Calculated properties

r2SCAN shifted to the HSE06 gap predicts that CsCu3Zn2V2O10Cl (C2) has a refractive index (589 nm, 4° from c) of 2.00, a refractive index at 589 nm for light polarized along b of 2.02 and a RI at 589 nm (almost normal to the bc plane) of 2.04.
r2SCAN shifted to the HSE06 gap gives Li2ZnSnSe4 (Pc) a n(589 nm, E ⊥ ab) of 2.50, an index of refraction along a at a wavelength of 589 nm of 2.53 and a refractive index at 589 nm for light polarized along b of 2.54.
r2SCAN+rVV10 shifted to the HSE06 gap gives K3USe4 (P2/c) a refractive index at 589 nm for light polarized at 5° to a of 2.35, a refractive index at 589 nm for light polarized along b of 2.52 and a refractive index (589 nm, nearly ⊥ ab plane) of 2.64.
r2SCAN+rVV10 shifted to the HSE06 gap gives Y2Sc4Se9 (P-3c1) an ordinary index no at 589 nm (E ⊥ c) of 3.03 and an index of refraction for c-polarized light (589 nm) of 3.10.
r2SCAN shifted to the HSE06 gap gives Na2TlLaF8 (Pmmm) an index of refraction along a at a wavelength of 589 nm of 1.57, a refractive index at 589 nm for light polarized along b of 1.55 and an index of refraction for c-polarized light (589 nm) of 1.57.
r2SCAN shifted to the HSE06 gap predicts that mullite-type Al8O5(BO4)(BO3)3 has a refractive index at 589 nm for light polarized at 31° to a of 1.58, a refractive index (589 nm, 30° from c) of 1.60 and a refractive index at 589 nm for light polarized along b of 1.61.
r2SCAN shifted to the HSE06 gap predicts that Sr2CuO2Cl2 (I4/mmm) has an ordinary index no at 589 nm (E ⊥ c) of 2.17 and an index of refraction for c-polarized light (589 nm) of 1.81.
r2SCAN+rVV10 shifted to the HSE06 gap gives W2MoSe4S2 (P3m1) an ordinary index no at 589 nm (E ⊥ c) of 4.78 and an index of refraction for c-polarized light (589 nm) of 3.22.
r2SCAN+rVV10 shifted to the HSE06 gap gives Al(SeH)Se (Pm) a refractive index at 589 nm for light polarized along b of 2.25, a refractive index at 589 nm for light polarized at 41° to a of 2.33 and a refractive index (589 nm, 41° from c) of 2.33.
r2SCAN shifted to the HSE06 gap predicts that KZrF5 (P-1) has a refractive index (589 nm, 45° from c) of 1.52, a refractive index at 589 nm for light polarized at 57° to a of 1.53 and a refractive index at 589 nm for light polarized at 33° to a of 1.57.
r2SCAN+rVV10 shifted to the HSE06 gap predicts that Sc3SeI4Cl3 (P3m1) has an ordinary index no at 589 nm (E ⊥ c) of 2.36 and an index of refraction for c-polarized light (589 nm) of 2.19.
r2SCAN+rVV10 shifted to the HSE06 gap gives Li2TlVSe4 (I-42m) an ordinary index no at 589 nm (E ⊥ c) of 3.03 and an index of refraction for c-polarized light (589 nm) of 2.89.